DFT results

formula	symmetry	theory	D$_{calc}$ [g/cm^3]	energy relative to competing phases [meV atom⁻¹]	density of states at the Fermi level [per eV per atom]
B2 PtSc	Pm$\bar{3}$m	r²SCAN	11.24	13	0.55